Computed values

Ru(0001)-(2×2)-O (0.25 ML, hcp sites), HfCl4 adsorbed on a full inhibitor layer of aniline (bound by aniline → C6H6N* + ½ H2; 4.0 per nm²), less one molecule per cell,, 1.76 nm² cell
functional: r2SCAN+rVV10
d_min(Hf_molecule–Ru_surface): 3.38 Å
d_min(Cl_molecule–Ru_surface): 2.46 Å
d_min(Hf_molecule–O_surface): 2.01 Å
vertical position of the precursor's Hf atom relative to the topmost non-hydrogen atom of the unperturbed layer, positive above: -2.4 Å
Q_Bader(adsorbate): -0.11 e